DFT results

crystal, space group, system, theory, result
ZrSnS2Se2, Cc, "neutral V_S (3-fold site), 24-atom cell", GGA-PBEsol, calculated gap between filled and empty levels 0.000 eV
TeOF2, Pca2_1, "N_O, 12.5% N", HSE06+D3(BJ), calculated gap between filled and empty levels 2.387 eV; net spin moment of the cell 1 μB; largest spin moment on one atom 0.724 μB